Calculated properties

Sr3Ce2ZrAs6 [C2/m] by r²SCAN+rVV10 → mean Bader basin volume V_Bader of Sr 19.6 Å³, mean Bader basin volume V_Bader of Ce 20.5 Å³, mean Bader basin volume V_Bader of Zr 15.2 Å³, mean Bader basin volume V_Bader of As 35.1 Å³
ScMgCd2 [Fm-3m, no. 225] by r2SCAN → wavelength at the reflectance minimum 530 nm, minimum reflectance of the dip 38 %
Ba2Zn3In5 [Ibam, no. 72] by r2SCAN → incompressibility 45 GPa
Gd2Zn(SO4)2(TeO3)2 [P-1, no. 2] by r2SCAN → shear modulus G 28.5 GPa, modulus of elasticity 71.6 GPa, transverse contraction ratio 0.26, crystallographic density Dx 5.25 g/cc, inverse volume compressibility 44.2 GPa, AU 1.6
ZnVF6 [C2/m] by r²SCAN+U → effective mass of electrons 27.00 m_0
Sr2RuGaN [P4/mmm, no. 123] by r2SCAN → bare intraband plasma frequency ħω_p 4.56 eV, energy of the lowest plasmon mode 8.38 eV, plasmonic quality factor −ε1/ε2 at 633 nm 0.80, solar absorptance of an opaque sample 33 %, fraction of daylight transmitted by a 10-nm-thick film 37 %, hyperbolic bandwidth 0.00 eV
Ca3Ru4Ge4 [I-43m, no. 217] by r2SCAN → bare intraband plasma frequency ħω_p 2.00 eV, energy of the lowest plasmon mode 13.78 eV, solar absorptance of an opaque sample 48 %, fraction of daylight transmitted by a 10-nm-thick film 38 %, interband ε2 averaged over 800–2500 nm 37
NaLi2PS4 [I-42m, no. 121] by r2SCAN → VB1–VB2 splitting 0.04 eV
Rb2TcI4Br2 [I4/mmm, no. 139] by r²SCAN+rVV10 → average net Bader charge per Rb atom 0.85 e, average net Bader charge per Tc atom 1.17 e, average net Bader charge per I atom -0.45 e, average net Bader charge per Br atom -0.54 e
C8H8Cl2Pt [P21/c, no. 14] by r²SCAN+rVV10 → C–H nearest-neighbor distance 1.08 Å, Pt–C nearest-neighbor distance 2.15 Å, Pt–Cl nearest-neighbor distance 2.31 Å
RuRh4Pt5 [P4/mmm, no. 123] by r2SCAN → shear modulus G 120 GPa, modulus of elasticity 312 GPa, transverse contraction ratio 0.30, crystallographic density Dx 17.1 g/cc, inverse volume compressibility 260 GPa, AU 0.30
Mg3Sb2 [C2/m] by r²SCAN+rVV10 → average net Bader charge per Mg atom 1.57 e, average net Bader charge per Sb atom -2.35 e
Pd2PtAg [R3m, no. 160] by r2SCAN → saturation magnetization 0.13 T, spin polarization of the density of states at the Fermi level -8 %
MgInMoO4 [Imma, no. 74] by r2SCAN → mean-field ordering temperature 744 K, Curie–Weiss temperature -642 K, spin wave (SW) bandwidth WSW 151 meV, fastest spin-wave speed 72 km/s
Rb2Pt3S4 [Fmmm, no. 69] by r²SCAN+rVV10 → effective mass of electrons along the crystallographic a axis 0.52 m_0, electron effective mass along [001] 1.1 m_0, effective electron mass in the b direction 2.5 m_0
BaIr2As2 [C2/c, no. 15] by r2SCAN → small-sphere absorption in water over the 400–700 nm range 16 μm²/μm³, small-sphere absorption in water over the 700–1350 nm range 5.4 μm²/μm³